DFT results

## Pd4Zn2InSn (space group P4/mmm)
DFT (LDA) results
mean density of states in a window of roughly ±0.2 eV centred on EF: 0.365 states/eV per atom

## NbWSSe3 (space group P3m1)
optPBE-vdW results
mean density of states in a window of roughly ±0.2 eV centred on EF: 0.482 states/eV per atom
arithmetic mean of the Voigt and Reuss shear moduli: 24.58 GPa
polycrystalline Young's modulus (Hill): 61.90 GPa
C11: 158.5 GPa
C12: 46.19 GPa
C13: 8.35 GPa

## Ir4RhAl5 (space group P4/m)
DFT-r2SCAN results
mean density of states in a window of roughly ±0.2 eV centred on EF: 0.261 states/eV per atom

## TaCo2Ga (space group Fm-3m), -1.2% equibiaxial strain in (001)
DFT-HSE06 results
mean density of states in a window of roughly ±0.2 eV centred on EF: 0.178 states/eV per atom
spin polarization P close to the Fermi level: 43.73 %
largest on-site spin moment: 1.340 Bohr magnetons
strain energy Es: 3.337 meV atom⁻¹
mean in-plane stress σ∥ (positive = tensile): -3.502 GPa

## PbGe2Si2 (space group R3m)
vdW-DF3-opt1 results
mean density of states in a window of roughly ±0.2 eV centred on EF: 0.086 states/eV per atom

## BaAg2Sn2 (space group I4/mmm), -0.75% equibiaxial strain in (100)
DFT-HSE06 results
mean density of states in a window of roughly ±0.2 eV centred on EF: 0.336 states/eV per atom
strain energy Es: 1.006 meV atom⁻¹
mean in-plane stress σ∥ (positive = tensile): -0.802 GPa

## Zr2CN (space group Pmmn)
DFT-PBEsol results
mean density of states in a window of roughly ±0.2 eV centred on EF: 0.215 states/eV per atom

## HfVAl2 (space group P4/mmm)
DFT-PBEsol results
mean density of states in a window of roughly ±0.2 eV centred on EF: 0.667 states/eV per atom
average vF: 3.665 10⁵ m/s
arithmetic mean of the Voigt and Reuss shear moduli: 73.15 GPa
polycrystalline Young's modulus (Hill): 184.9 GPa
C11: 241.1 GPa
C12: 57.54 GPa

## CoNi2 (space group I4/mmm), +1% biaxial strain parallel to (001), zero out-of-plane strain
DFT-PBEsol results
mean density of states in a window of roughly ±0.2 eV centred on EF: 1.027 states/eV per atom
average vF: 3.299 10⁵ m/s
spin polarization P close to the Fermi level: -69.08 %
largest on-site spin moment: 1.744 Bohr magnetons
strain energy Es: 3.381 meV atom⁻¹
mean in-plane stress σ∥ (positive = tensile): 4.997 GPa

## RuAl3 (space group C2/c)
DFT-r2SCAN results
mean density of states in a window of roughly ±0.2 eV centred on EF: 0.641 states/eV per atom

## W3Ti (space group Ama2)
DFT-HSE06 results
remark: doubtful
mean density of states in a window of roughly ±0.2 eV centred on EF: 0.692 states/eV per atom

## Y3LuCo4 (space group Cm), P = 5 GPa
r2SCAN+SOC results
mean density of states in a window of roughly ±0.2 eV centred on EF: 0.837 states/eV per atom

## Co2Zn2Ge (space group P-3m1)
DFT-PBEsol results
mean density of states in a window of roughly ±0.2 eV centred on EF: 0.615 states/eV per atom

## TiTaGaC (space group P-3m1), +3% equibiaxial strain in (0001)
DFT-r2SCAN results
mean density of states in a window of roughly ±0.2 eV centred on EF: 0.328 states/eV per atom
strain energy Es: 26.89 meV atom⁻¹
mean in-plane stress σ∥ (positive = tensile): 9.812 GPa

## CaIrGe2 (space group R-3m), on the lattice of SrIrGe2
HSE12s results
mean density of states in a window of roughly ±0.2 eV centred on EF: 0.524 states/eV per atom
average vF: 4.709 10⁵ m/s

## Ta (space group Im-3m), +2.4% uniaxial strain along [111]
DFT-PBEsol results
mean density of states in a window of roughly ±0.2 eV centred on EF: 1.367 states/eV per atom
average vF: 5.884 10⁵ m/s
polarization-averaged intraband plasma energy: 9.007 eV
intraband plasma energy for polarisation parallel to the basal plane: 8.996 eV
intraband plasma energy for polarisation parallel to the c axis: 9.027 eV
ρ × λ (directional average): 4.136 10⁻¹⁶ Ω m²
experiment: unstrained Ta (Im-3m): plasma energy 6.2 eV

## Nb3Fe (space group Fm-3m), using the Nb3Ru cell parameters
DFT-r2SCAN results
mean density of states in a window of roughly ±0.2 eV centred on EF: 0.844 states/eV per atom
average vF: 4.122 10⁵ m/s
spin polarization P close to the Fermi level: -24.50 %
largest on-site spin moment: 2.489 Bohr magnetons

## NbRuNiCu (space group Pmmm)
DFT (LDA) results
remark: doubtful: the average over energy may be far from the value at the Fermi level itself, and can even change the other way
mean density of states in a window of roughly ±0.2 eV centred on EF: 0.267 states/eV per atom

## RuAg3 (space group P-6m2), using the RuRh3 cell parameters
DFT-r2SCAN results
mean density of states in a window of roughly ±0.2 eV centred on EF: 0.442 states/eV per atom
average vF: 7.129 10⁵ m/s
spin polarization P close to the Fermi level: -29.56 %

## Ti4NiCu3 (space group P4mm)
DFT-r2SCAN results
mean density of states in a window of roughly ±0.2 eV centred on EF: 0.609 states/eV per atom

## In3AuAs4 (space group I-42m)
DFT-r2SCAN results
mean density of states in a window of roughly ±0.2 eV centred on EF: 0.508 states/eV per atom

## Sc3SnTe2 (space group Immm)
DFT-PBEsol results
mean density of states in a window of roughly ±0.2 eV centred on EF: 0.415 states/eV per atom
arithmetic mean of the Voigt and Reuss shear moduli: 37.81 GPa
polycrystalline Young's modulus (Hill): 95.67 GPa
Poisson's ratio (Hill): 0.265
polycrystalline longitudinal sound velocity: 4.541 km/s
aggregate shear-wave velocity VS: 2.567 km/s

## Mo4Al3Pt (space group Fmm2)
DFT-PBEsol results
mean density of states in a window of roughly ±0.2 eV centred on EF: 0.565 states/eV per atom

## Ti4Zn (space group I4/mmm), -1.2% equibiaxial strain in (100)
DFT-r2SCAN results
mean density of states in a window of roughly ±0.2 eV centred on EF: 1.206 states/eV per atom
strain energy Es: 3.309 meV atom⁻¹
mean in-plane stress σ∥ (positive = tensile): -2.463 GPa